{"formula": "gas-phase reaction CHCCHCHCCH → CHCCCCCH + H2", "xc": "PBE0-D3(BJ)", "remark": "not checked against measurements", "reaction enthalpy at 298 K [kJ/mol]": 171.6, "reaction entropy at 298 K and 1 bar [J/(mol K)]": 107}
{"formula": "Si", "case": "As_Si–Ge_Si, charge +1, atom: As with 3 Si at 2.41 to 2.42 Å and 1 Ge at 2.48 Å, part of the defect", "xc": "r2SCAN ΔSCF", "remark": "such values missed their lab check; one k-point can split like atoms by about 0.3 eV", "core-level As 3d binding-energy shift (relative to As on Si's site at charge +1) [eV]": -0.06, "initial-state part of the As 3d shift (relative to As on Si's site at charge +1) [eV]": -0.04, "final-state (screening) part of the As 3d shift (relative to As on Si's site at charge +1) [eV]": -0.02}
{"formula": "O at the 70° (10 -6 -4 1)/(8 -6 -2 -9) asymmetric GB in hcp Ru", "case": "putative ground state, 7.94 solutes/nm²", "xc": "r2SCAN + Landauer transport", "remark": "this method missed its lab check on pure metals' clean boundaries; the solute changed the boundary's structure", "specific resistance added to the clean boundary's [fΩ m²]": 0.185, "specific resistance [fΩ m²]": 0.944, "mean electron reflection probability (incident from the (10 -6 -4 1) grain) [%]": 57.3, "mean electron reflection probability (incident from the (8 -6 -2 -9) grain) [%]": 62.4, "Landauer conductance per area [×10¹⁵ S/m²]": 0.6337}
{"formula": "α-cristobalite SiO2(101) with 4.9 single silanols per nm²", "case": "band of the antisymmetric C-H stretch of CH3 bonded to N (the higher in wavenumber of 2 such; 2 modes per cell) at the reacting site after the step O-H* + SiMe2(NMe2)2 → O-SiMe2(NMe2)* + HNMe2, 1.6 nm² cell", "xc": "PBEsol", "remark": "not checked against measurements; the product may have lower forms", "infrared intensity (per cell, field normal to the surface) [km/mol]": 3.2}
{"formula": "formation of CF3SO3⁻ and H from the weakly bound fragment complex CF3SO3H⁻ in the gas phase", "case": "parent molecule: trifluoromethanesulfonic acid", "xc": "ωB97M-V//ωB97X-D3(BJ)", "remark": "not checked against measurements", "dissociation energy at 0 K [eV]": 1.06}
{"formula": "Ge vacancy near the heterointerface of Si0.5Ge0.5 coherently grown on Si(001)", "case": "distance into Si0.5Ge0.5 from interface 1: 3.5 Å, first coordination shell of 2 Ge and 2 Si", "xc": "HSE06", "remark": "one site in one model; a nearby site is lower; a lower state of another sort isn't counted; this method missed its lab check", "transition level above valence band of Si0.5Ge0.5 (0/-1) [eV]": 0.31, "transition level below conduction band of Si0.5Ge0.5 (0/-1) [eV]": 0.42, "transition level above valence band of Si (0/-1) [eV]": 0.83, "transition level below conduction band of Si (0/-1) [eV]": 0.30}
{"formula": "amorphous In-Ga-O with In:Ga = 2:1", "case": "O atom (bonded to 2 In and 1 Ga; 3.96 Å from the defect) at interstitial H (charge -1; as a hydroxyl; nearest metals In at 2.5 Å, Ga at 2.5 Å, In at 2.6 Å, In at 2.6 Å and In at 2.9 Å)", "xc": "r2SCAN", "remark": "such values missed their lab check; a learned potential made the glass; it may ionize in a larger cell; metals trap two of the electrons, and in HSE06 such forms are almost never as stable as charge +1; includes a lasting rearrangement of the glass", "quadrupole coupling C_Q of ¹⁷O [MHz]": 4.56, "field-gradient asymmetry η": 0.43}
{"formula": "reaction Ni(OH)(g) + e⁻ → Ni(g) + OH⁺(g) + 2e⁻", "xc": "r2SCAN-D4//ωB97X-D3(BJ)", "remark": "not checked against measurements; the double hybrid and the other functionals disagree; an electronic state is unsure", "thermochemical threshold energy at 0 K [eV]": 16.41}
{"formula": "HfCp(NMe2)3 adsorbed on TiN(111), with a full layer of O in the places of the next N, and H on one O in three", "case": "coverage 0.62 per nm², reacted: HfC11H24N3 (with H from the surface, unbound)", "xc": "vdW-DF2", "remark": "not checked against measurements; an idealized termination; other products may be lower", "reactive adsorption energy from the gas (negative if exothermic) [eV]": -1.53}
{"formula": "Ga_Hf defect near the interface between amorphous HfO2 and the amorphous InGaZn4O7 beneath it", "case": "at a depth of 6.1 Å in amorphous HfO2 from interface 1, 7-fold coordinated by O", "xc": "HSE06", "remark": "one site in one model; a metastable level; this method missed its lab check", "transition level above valence band of amorphous InGaZn4O7 (0/-1) [eV]": 1.27, "transition level below conduction band of amorphous InGaZn4O7 (0/-1) [eV]": 1.20, "transition level above valence band of amorphous HfO2 (0/-1) [eV]": 1.15, "transition level below conduction band of amorphous HfO2 (0/-1) [eV]": 4.41}
{"formula": "amorphous Ga2O3 (a-Ga2O3)", "case": "O atom (bonded to 3 Ga; 2.67 Å from the defect) at an O vacancy holding one H (charge +1; as H on metal; the missing O was bonded to 3 Ga; nearest metals Ga at 1.7 Å, Ga at 1.9 Å, Ga at 2.5 Å, Ga at 3.1 Å and Ga at 3.5 Å)", "xc": "r2SCAN", "remark": "not checked against measurements; a learned potential made the glass; without the cell's charged background, about 0.2 eV higher per unit of positive charge; with the core hole its sign may differ", "initial-state O 1s binding-energy shift (relative to its element's mean in the defect-free film) [eV]": 0.74, "initial-state O 1s binding-energy shift (relative to the same atom without the defect) [eV]": 0.40}
{"formula": "SiHCl3 adsorbed on Si-terminated Mo5Si3(110)", "xc": "optB88-vdW//rev-vdW-DF2", "remark": "the same calculation in rev-vdW-DF2 missed its lab check on binding energies", "harmonic free energy of adsorption at 10 Pa (200 °C) [eV]": 0.70, "harmonic free energy of adsorption at 10 Pa (300 °C) [eV]": 0.93, "harmonic free energy of adsorption at 10 Pa (400 °C) [eV]": 1.16}
{"formula": "Pca2_1 ZrO2 (011) slab in vacuum (4 cation layers)", "case": "P ∥ c, F⁻(ads) on the P+ face and substitutional F_O on the P− face, 1 of each per 38 Å² cell", "xc": "r2SCAN+rVV10", "remark": "not checked against measurements", "spacing between cation layers 1 and 2 (counted from the polarization's positive face) [Å]": 1.361, "spacing between cation layers 2 and 3 (counted from the polarization's positive face) [Å]": 2.065, "spacing between cation layers 3 and 4 (counted from the polarization's positive face) [Å]": 1.559}
{"formula": "Ta4N5", "sg": "I4/m", "case": "interstitial copper diffusion", "xc": "optB86b-vdW on r2SCAN geometries", "remark": "not checked against measurements; a lower path may be missing", "migration barrier (along [001]) [eV]": 4.44, "upper bound on the migration barrier (in all three dimensions) [eV]": 4.87, "solution energy at the highest saddle (against bulk Cu) [eV]": 6.84}
{"formula": "wurtzite AlN co-doped with Be (8.33% of cation sites) and Sn (8.33% of cation sites)", "case": "zero external stress, random alloy modelled by one Al40Be4Sn4N48 SQS, no domain walls", "xc": "r2SCAN+rVV10", "remark": "not checked against measurements", "elastic constant C11 [GPa]": 383, "elastic constant C12 [GPa]": 134, "elastic constant C13 [GPa]": 107, "elastic constant C33 [GPa]": 354, "elastic constant C44 [GPa]": 113}
{"formula": "β-ZrF4 (100) surface", "case": "ligand transfer F* + BCl3 → Cl* + BFCl2, which hands Cl to a top Zr atom (originally bonded to 6 F; already with 2 Cl in place of as many F), 1.54 nm² surface cell", "xc": "transition-state theory on r2SCAN+rVV10", "remark": "this method missed its lab check on barriers", "log10 of the rate of crossing the barrier in s⁻¹ (from the gas at 1 Torr, per free site, 150 °C)": -4.1, "log10 of the rate of crossing the barrier in s⁻¹ (from the gas at 1 Torr, per free site, 250 °C)": -3.1, "log10 of the rate of crossing the barrier in s⁻¹ (from the gas at 1 Torr, per free site, 350 °C)": -2.4, "log10 of the rate constant of crossing the barrier in s⁻¹ (from the adsorbed state, 150 °C)": 1.1, "log10 of the rate constant of crossing the barrier in s⁻¹ (from the adsorbed state, 250 °C)": 3.2, "log10 of the rate constant of crossing the barrier in s⁻¹ (from the adsorbed state, 350 °C)": 4.6}
{"formula": "the gas-phase reaction InCl2(NHtBu) → InCl2 + NHtBu", "xc": "PBE0-D3(BJ)", "In-N distance to the leaving ligand in the reactant [Å]": 2.002, "total Wiberg-Mayer bond order to the leaving ligand": 0.95, "relaxed force constant of the bond that breaks [N/m]": 258, "Bader charge on the leaving ligand in the reactant [e]": -0.43, "electronic dissociation energy to unrelaxed fragments [kJ/mol]": 270}
{"formula": "pristine Ir(111)", "case": "Ru atom (in C5H5Ru; bonded to 5 C, and to 3 Ir of the surface) of the adsorbed product of the step RuCp2 → Ru(C5H5)* + C5H5*, at a coverage of 0.98/nm²", "xc": "RPBE ΔSCF on r2SCAN+rVV10 geometries", "remark": "not checked against measurements; the product may have lower forms; less sure for a transition metal in a compound", "core-level Ru 3d5/2 binding-energy shift (relative to Ru bonded to 10 C in gaseous RuCp2, after adding the adsorbate-free surface's work function) [eV]": -0.61}
{"formula": "freestanding HfO2 membrane with (100) faces and 8 cation layers, derived from the tetragonal P42/nmc polymorph", "case": "indices based on a 3.6 × 3.6 × 5.2 Å unit cell, +1.5% in-plane biaxial strain, no adsorbates", "xc": "PBEsol on r2SCAN+rVV10 geometries", "remark": "not checked against measurements", "energy of the equally strained crystal that it was cut from relative to the bulk monoclinic (P21/c) phase without strain [meV per cation]": 149.1}
{"formula": "low-density non-crystalline InGaZnO4 (mass density 5.24 g/cm³)", "case": "In atom (bonded to 5 O; 2.64 Å from the defect) at an O vacancy holding two H (charge +2; as one H on metal and a hydroxyl; the missing O was bonded to 2 In and 2 Zn; nearest metals In at 2.0 Å, In at 2.2 Å, Zn at 2.2 Å, Zn at 2.3 Å and Ga at 3.4 Å)", "xc": "r2SCAN", "remark": "not checked against measurements; a learned potential made the glass; without the cell's charged background, about 0.2 eV higher per unit of positive charge; with the core hole its sign may differ", "initial-state In 1s binding-energy shift (relative to its element's mean in the defect-free film) [eV]": 0.11, "initial-state In 1s binding-energy shift (relative to the same atom without the defect) [eV]": 0.28}
{"formula": "Al2Ca", "sg": "Fd-3m", "case": "atomic site-swapping disorder, long-range atomic order 0.76, ordered limit 1, random limit 0", "xc": "PBEsol", "shortest distance from Ca to the nearest Ca [Å]": 3.04, "shortest distance from Ca to the nearest Al [Å]": 2.83, "shortest distance from Al to the nearest Al [Å]": 2.53}
{"formula": "the reaction CHC* → C2* + H* on Si-terminated CoSi2(111)", "xc": "r2SCAN+rVV10//rev-vdW-DF2", "remark": "the same calculation in rev-vdW-DF2 missed its lab check", "activation barrier from the adsorbed reactant [eV]": 1.46}
{"formula": "F atom loss from gaseous CF2BrCF2Br to form CF2BrCFBr", "case": "parent molecule: 1,2-dibromotetrafluoroethane", "xc": "ωB97M-V//ωB97X-D3(BJ)", "remark": "not checked against measurements", "bond dissociation energy at 0 K [eV]": 4.92}
{"formula": "H/Ge(001)-(2×1), H-covered everywhere but the reaction site", "case": "reaction C2H2(g) → C2H2* (addition to dangling bonds; one C atom bonds to each site) at the two atoms of one dimer (bare Ge and bare Ge), 2.56 nm² surface cell", "xc": "rev-vdW-DF2//r2SCAN+rVV10", "remark": "not checked against measurements", "adsorption energy before reaction (negative if bound) [eV]": -0.41, "reaction energy (from the separated reactants to the product) [eV]": -1.75}